First-principles data

DFT-r2SCAN predicts that Cu4SrAs2 (space group R-3m, #166) ((0001) biaxial strain, ε_∥ = -3%, ε_⊥ = 0) (remark: doubtful) has an energy relative to the unstrained cell of 25.57 meV/atom.
PET-MAD-S 1.6 (machine-learned potential) predicts that ordered Mg0.5Zn0.5Se (space group P3m1, #156) (+1.6% (0001) biaxial strain) has an energy relative to the unstrained cell of 3.772 meV/atom and a mean in-plane stress, positive in tension of 1.505 GPa.
PBE+D3(BJ) gives ordered W0.5Mo0.5S2 (space group P-6m2, #187) (-1% (0001) biaxial strain) an energy relative to the unstrained cell of 3.488 meV/atom and a mean in-plane stress, positive in tension of -3.050 GPa.
Stillinger-Weber (force field) gives GaN (-0.5% (0001) biaxial strain) an energy relative to the unstrained cell of 0.734 meV/atom and a mean in-plane stress, positive in tension of -2.061 GPa.
PET-MAD-S 1.6 (machine-learned potential) gives Zn5CdO6 (space group Cm, #8) (+2.4% (100) biaxial strain) an energy relative to the unstrained cell of 7.387 meV/atom and a mean in-plane stress, positive in tension of 3.982 GPa.
PET-OMAD-S (machine-learned potential) gives GaB2N3 (space group Imm2, #44) (+0.8% (001) biaxial strain) an energy relative to the unstrained cell of 1.667 meV/atom and a mean in-plane stress, positive in tension of 4.403 GPa.
r2SCAN+rVV10 predicts that Se2S (space group C2, #5) ((001) biaxial strain, ε_∥ = -3%, ε_⊥ = 0) has an energy relative to the unstrained cell of 5.140 meV/atom and a mean in-plane stress, positive in tension of -1.028 GPa.
MACE-MPA-0 (machine-learned potential) predicts that InSe (space group I4/mcm, #140) (uniaxial [001] strain of -1%) has an energy relative to the unstrained cell of 0.542 meV/atom and a uniaxial stress, positive in tension of -0.591 GPa.
PBE+D3(BJ) predicts that rhombohedral SbI3 (space group R-3) (+0.5% biaxial strain in the (0001) plane) has an energy relative to the unstrained cell of 0.193 meV/atom and a mean in-plane stress, positive in tension of 0.151 GPa.
rigid-ion Morse (force field) gives Zr3GeO8 (space group I-42m) (+1.6% biaxial strain in the (001) plane) an energy relative to the unstrained cell of 10.59 meV/atom and a mean in-plane stress, positive in tension of 9.298 GPa.
DFT-PBEsol predicts that AlGaIn2O6 (space group P-6m2, #187) (+2% (11-20) biaxial strain) has an energy relative to the unstrained cell of 7.794 meV/atom and a mean in-plane stress, positive in tension of 5.716 GPa.
PET-OMat-S (machine-learned potential) gives ordered In0.8Ga0.2P (space group Imm2, #44) (under uniaxial strain of +3% in the [001] direction, other dimensions fixed) an energy relative to the unstrained cell of 6.306 meV/atom and a uniaxial stress, positive in tension of 2.651 GPa.
GFN1-xTB (tight binding) gives Al4PAs2Sb (space group Pmm2) (+2.4% uniaxial strain along [100], other dimensions held) an energy relative to the unstrained cell of 4.392 meV/atom and a uniaxial stress, positive in tension of 2.535 GPa.
PET-OMAD-S (machine-learned potential) predicts that SnSi7 (space group Cm) (+4.5% uniaxial strain along [100], other dimensions held) has an energy relative to the unstrained cell of 19.04 meV/atom and a uniaxial stress, positive in tension of 6.070 GPa.
PET-OMat-S (machine-learned potential) predicts that HfZrCN (space group P3m1) (+1.2% uniaxial strain along [1-100]) has an energy relative to the unstrained cell of 2.195 meV/atom and a uniaxial stress, positive in tension of 4.627 GPa.
SevenNet-l3i5 (machine-learned potential) gives MnRuO4 (space group Pmmm, #47) (-3% (001) biaxial strain) an energy relative to the unstrained cell of 33.88 meV/atom and a mean in-plane stress, positive in tension of -19.06 GPa.
MACE-MPA-0 (machine-learned potential) predicts that skutterudite CoAs3 (space group Im-3) (+4.5% shear strain between [001] and [110]) has an energy relative to the unstrained cell of 7.120 meV/atom and a shear stress of 2.834 GPa.
PET-MAD-S 1.6 (machine-learned potential) predicts that Hg2STe (space group P3m1) (-1% biaxial strain in the (0001) plane) has an energy relative to the unstrained cell of 1.396 meV/atom and a mean in-plane stress, positive in tension of -0.733 GPa.
PET-OMat-S (machine-learned potential) gives ordered CoSi0.25Ge0.75 (space group R3, #146) (+1% (0001) biaxial strain) an energy relative to the unstrained cell of 2.351 meV/atom and a mean in-plane stress, positive in tension of 3.090 GPa.
WC predicts that Pb3S2Se (space group P-3m1, #164) (-3% (0001) biaxial strain) has an energy relative to the unstrained cell of 12.51 meV/atom and a mean in-plane stress, positive in tension of -2.517 GPa.
rigid-ion Morse (force field) gives ordered Sn0.5Si0.5O2 (space group Cmmm, #65) ((001) biaxial strain, ε_∥ = +2%, ε_⊥ = 0) an energy relative to the unstrained cell of 14.55 meV/atom and a mean in-plane stress, positive in tension of 10.98 GPa.
rev-vdW-DF2 gives Mo4S5SeTe2 (space group Cm) (+1.5% biaxial strain in the (100) plane, other dimensions held) an energy relative to the unstrained cell of 5.880 meV/atom and a mean in-plane stress, positive in tension of 3.139 GPa.
DFT-PBE predicts that orthorhombic BaI2 (+4.5% (001) biaxial strain) has an energy relative to the unstrained cell of 13.63 meV/atom and a mean in-plane stress, positive in tension of 1.022 GPa.
SevenNet-0 (machine-learned potential) gives NbRuSr2O6 (space group C2/m, #12) (under uniaxial strain of +2% in the [010] direction, other dimensions fixed) an energy relative to the unstrained cell of 3.326 meV/atom and a uniaxial stress, positive in tension of 4.073 GPa.